Simulation summary

Pt2Bi3Sb (space group R-3, #148) by PBEsol → density of states N(E) averaged over approximately EF ± 0.4 eV 0.326 states/eV per atom
NaNCO (space group R3m, #160), (11-20) surface, thickness t = 6.9 Å by r2SCAN → IP 6.5 eV
VW3Ge2Si6 (space group C2/m, #12), Ga at the Si position (next to 1 Ge, 4 Si, 3 V and 2 W), 1-in-18 replacement by PBE (remark: doubtful: it includes the strain energy of another functional's geometry) → ΔE_sub 0.5 eV
WTaTe4 (space group P-6m2, #187), Nb at the W position, 1-in-4 replacement by MACE-MPA-0 (machine-learned potential) (remark: doubtful: it includes the strain energy of another functional's geometry) → ΔE_sub -0.9 eV
Cs2SnI6 (space group Fm-3m, #225), (111) surface, thickness t = 20.0 Å by r2SCAN+D3(BJ)-ATM → theoretical bandgap 0.4 eV
ScCuS2 (space group P3m1, #156), (11-20) surface, thickness t = 7.5 Å by SevenNet-0+D3(BJ) (machine-learned potential) → surface energy γ 1.0 J m⁻²
SrMg2FeH8 (space group P-3m1, #164), neutral Fe on the Mg site, relative to the pure elements, supercell of 36 atoms by MACE-MPA-0 (machine-learned potential) → E_f 2.5 eV
AuCuAl2 (space group P2_1/m, #11), (100) surface, thickness t = 6.2 Å by RPBE → density of states N(E) averaged over approximately EF ± 0.2 eV 0.335 states/eV per atom
2H delafossite GaCuO2, neutral vacant O site, supercell of 32 atoms by HSE06+D3(BJ)-ATM → theoretical width of the largest electronic gap close to EF 2.240 eV, theoretical E_gap (HOMO-LUMO) 2.240 eV; vs measured: undoped GaCuO2 (delafossite): optical gap 3.6 eV (direct absorption edge)
Pt3PdSi4 (space group P21/m) by SevenNet-0 (machine-learned potential) → formation enthalpy -0.6 eV per atom
ScGaO3 (space group R3c, #161) by MACE-MPA-0 (machine-learned potential) → formation enthalpy -2.8 eV per atom
Ga3AlAs4 (space group Cm, #8), (010) surface, thickness t = 4.0 Å by PBE0@PBE → EA 3.1 eV
La2O3 (space group C2/m), neutral La vacancy, under -2.4% of biaxial strain in the (10-10) plane, 30-atom cell by LDA → cell spin magnetic moment 3 Bohr magnetons, maximum spin magnetic moment on a single atom 0.305 Bohr magnetons
In3Al2As2Sb3 (space group Imm2), (100) surface, 4.4 Å film by PBE → IP 4.9 eV
Mo3ReS8 (space group Pmm2, #25), I at the S position (site 1 of 4), 1-in-16 replacement by PBE+D3(BJ) → ΔE_sub 1.5 eV
monoclinic Li2CO3, (001) surface, thickness t = 5.8 Å by RPBE → IP 5.8 eV